Hf2Co4AgAu [I4/mmm]; DFT (PBEsol); ΔE_mix vs. P4/mmm HfCo2Au and P4/mmm HfCo2Ag -1.009 meV atom⁻¹; Poisson's ratio (Voigt–Reuss–Hill average) 0.280; longitudinal acoustic velocity (polycrystalline average) 4.979 km s⁻¹; polycrystalline shear wave velocity 2.751 km s⁻¹; θD from elastic constants 380.5 K